DFT results

r2SCAN meta-GGA run on Pt3AuBe2 [P4/mmm] finished: optical dielectric constant (real part, 633 nm) = -9.7, imaginary part of the dielectric function at 633 nm = 20
r2SCAN meta-GGA run on Ba3Co4Ge4 [I-43m] finished: optical dielectric constant (real part, 633 nm) = -0.08, imaginary part of the dielectric function at 633 nm = 17
r2SCAN meta-GGA run on Mg5InGa2 [Imm2] finished: optical dielectric constant (real part, 633 nm) = -29, imaginary part of the dielectric function at 633 nm = 27
r2SCAN meta-GGA run on Ti4WC4N [R-3m] finished: optical dielectric constant (real part, 633 nm) = 2.6, imaginary part of the dielectric function at 633 nm = 8.8
r2SCAN meta-GGA run on LaSc2Zr [Pmmm] finished: optical dielectric constant (real part, 633 nm) = -5.7, imaginary part of the dielectric function at 633 nm = 18
r2SCAN meta-GGA run on Nb6Mo2Ga [P-3m1] finished: optical dielectric constant (real part, 633 nm) = -6.8, imaginary part of the dielectric function at 633 nm = 29
r2SCAN meta-GGA run on Sc4Ni3Zn [P4/mmm] finished: optical dielectric constant (real part, 633 nm) = 1.3, imaginary part of the dielectric function at 633 nm = 7.4
r2SCAN meta-GGA run on CaIrGa3Al [Pmma] finished: optical dielectric constant (real part, 633 nm) = 15, imaginary part of the dielectric function at 633 nm = 28
r2SCAN meta-GGA run on Hf2Pt9Ge [P4/mmm] finished: optical dielectric constant (real part, 633 nm) = 17, imaginary part of the dielectric function at 633 nm = 34
r2SCAN meta-GGA run on Mg2Rh5B4 [Fmmm] finished: optical dielectric constant (real part, 633 nm) = 0.00, imaginary part of the dielectric function at 633 nm = 17
r2SCAN meta-GGA run on SrLaPd2Ge4 [Amm2] finished: optical dielectric constant (real part, 633 nm) = -0.60, imaginary part of the dielectric function at 633 nm = 13
r2SCAN meta-GGA run on ScMgB4 [P6/mmm] finished: optical dielectric constant (real part, 633 nm) = 4.5, imaginary part of the dielectric function at 633 nm = 9.7
r2SCAN+rVV10 run on SrRuSb2 [P4/nmm] finished: optical dielectric constant (real part, 633 nm) = -5.7, imaginary part of the dielectric function at 633 nm = 12
r2SCAN+rVV10 run on PdPt3Te8 [C2/m] finished: optical dielectric constant (real part, 633 nm) = -8.6, imaginary part of the dielectric function at 633 nm = 30
r2SCAN meta-GGA run on Sr3MgCu3 [Cmcm] finished: optical dielectric constant (real part, 633 nm) = -12, imaginary part of the dielectric function at 633 nm = 10
r2SCAN meta-GGA run on ScRu2Si [P4/mmm] finished: optical dielectric constant (real part, 633 nm) = 8.8, imaginary part of the dielectric function at 633 nm = 12